Calculated properties

compound & symmetry & system & theory & remark & result \\
\hline
caesium nitrate & R3m, #160 & - & PBEsol & doubtful & unit-cell edge length c 10.33 Å \\
Cu2GaInS4 & I-4, #82 & ε_[110] = +0.75%, uniaxial & HSE06 & - & unit-cell edge length c 10.82 Å; calculated density 4.500 g cm⁻³; mean nearest-neighbor separation 2.331 Å; shortest bond length from In to its first coordination sphere 2.471 Å; maximum first-shell bond length around indium 2.473 Å; average lateral strain -0.222 % \\
LuZnPO & R-3m & -1.6% uniaxial strain along [1-100] & r²SCAN & - & unit-cell edge length c 29.95 Å; calculated density 7.639 g cm⁻³; mean nearest-neighbor separation 2.266 Å; shortest bond length from P to its first coordination sphere 2.330 Å; maximum first-shell bond length around phosphorus 2.549 Å; average lateral strain 0.434 % \\
sulfur(IV) oxide & P2_12_12_1, #19 & at p = 2 GPa & r2SCAN+D3(BJ) & doubtful & unit-cell edge length c 8.267 Å; volumetric strain -12.94 % \\
TiSiC2 & P-4m2 & +2.4% uniaxial strain along [100] & r²SCAN & - & unit-cell edge length c 4.571 Å; calculated density 3.487 g cm⁻³; mean nearest-neighbor separation 1.946 Å; shortest bond length from C to its first coordination sphere 1.910 Å; maximum first-shell bond length around carbon 2.041 Å; average lateral strain -0.545 % \\
AuTa & P4/nmm, #129 & ε_[100] = +1.2%, uniaxial & r²SCAN & - & unit-cell edge length c 8.464 Å; calculated density 17.75 g cm⁻³; mean nearest-neighbor separation 2.870 Å; shortest bond length from Au to its first coordination sphere 2.870 Å; maximum first-shell bond length around gold 2.998 Å; average lateral strain -0.376 % \\
BeHg2Se5Zn2 & I-4m2, #119 & ε_[100] = +1.2%, uniaxial & HSE06 & - & unit-cell edge length c 29.33 Å; calculated density 6.416 g cm⁻³; mean nearest-neighbor separation 2.459 Å; shortest bond length from Zn to its first coordination sphere 2.463 Å; maximum first-shell bond length around zinc 2.479 Å; average lateral strain -0.353 % \\
Au2CuSn & R3m, #160 & (10-10) in-plane biaxial strain of -1.5% & r²SCAN & - & unit-cell edge length c 13.90 Å; calculated density 12.64 g cm⁻³; mean nearest-neighbor separation 2.638 Å; shortest bond length from Cu to its first coordination sphere 2.619 Å; maximum first-shell bond length around copper 2.688 Å; out-of-plane strain normal to (10-10) 3.228 % \\